Computed values

CoIrTi$_6$ (#139) was studied in PBEsol, where its average DOS within approximately ±0.2 eV of the Fermi level equals 1.171 states/eV per atom, its spin polarisation of the electronic states near the Fermi level equals -1.52 %, its polycrystalline shear modulus in the Voigt-Reuss-Hill approximation equals 65.93 GPa, its VRH Young's modulus equals 172.7 GPa, its stiffness matrix element C11 equals 234.4 GPa and its stiffness matrix element C12 equals 120.4 GPa.

A (100) slab of Hf$_8$Si (#139) (slab thickness = 18.6 Å) was studied in PBEsol, where its average DOS within approximately ±0.2 eV of the Fermi level equals 0.949 states/eV per atom.

Within HSE06, a (001) slab of Mo$_2$Ta$_2$C$_3$ (#12) (slab thickness = 10.4 Å) is found to have an average DOS within approximately ±0.2 eV of the Fermi level of 0.245 states/eV per atom.

A slab cut parallel to the (110) plane of Ir$_4$Cr (~8 Å thick ({210} of the parent cubic lattice)) was studied in PBEsol+SOC, where its average DOS within approximately ±0.2 eV of the Fermi level equals 1.322 states/eV per atom, its largest local spin magnetic moment μ$_{spin}$ equals 0.913 μ_B and its magnitude of the largest atomic orbital magnetic moment equals 0.049 μ_B.

Within r²SCAN, the (010) surface of NbMoAl6 (C2/m) (5.8 Å film) is found to have an average DOS within approximately ±0.2 eV of the Fermi level of 0.323 states/eV per atom and a largest local spin magnetic moment μ$_{spin}$ of 0.000 μ_B.

A slab cut parallel to the (010) plane of Sc$_3$Sb$_2$Te (film thickness ~12 Å, {110}-oriented with respect to the parent cubic axes, As in place of the outermost Sb) was studied in r²SCAN, where its average DOS within approximately ±0.2 eV of the Fermi level equals 0.740 states/eV per atom.

Within PBEsol, a (110) slab of CuPdV$_3$ (#107) (slab thickness = 6.4 Å) is found to have an average DOS within approximately ±0.2 eV of the Fermi level of 1.070 states/eV per atom.

Within r2SCAN+rVV10, a (010) slab of Zn$_4$Ca$_3$ (#71) (slab thickness = 6.6 Å) (remark: doubtful) is found to have an average DOS within approximately ±0.2 eV of the Fermi level of 0.691 states/eV per atom.

The (111) surface of Pd (Fm-3m) (13.4 Å film) was studied in PBEsol, where its average DOS within approximately ±0.2 eV of the Fermi level equals 2.310 states/eV per atom.

Cu$_2$PdSc$_2$ (#127) was studied in r2SCAN+rVV10, where its average DOS within approximately ±0.2 eV of the Fermi level equals 0.757 states/eV per atom.

Hf2Ti3CN4 (I4mm) was studied in PBEsol, where its average DOS within approximately ±0.2 eV of the Fermi level equals 0.362 states/eV per atom, its polycrystalline shear modulus in the Voigt-Reuss-Hill approximation equals 184.4 GPa, its VRH Young's modulus equals 451.8 GPa, its stiffness matrix element C11 equals 520.1 GPa, its stiffness matrix element C12 equals 211.1 GPa and its stiffness matrix element C13 equals 112.9 GPa.

A (100) slab of NiCo$_2$Ta (#119) (slab thickness = 7.2 Å) was studied in PBEsol, where its average DOS within approximately ±0.2 eV of the Fermi level equals 1.185 states/eV per atom, its spin polarisation of the electronic states near the Fermi level equals -33.94 % and its largest local spin magnetic moment μ$_{spin}$ equals 1.524 μ_B.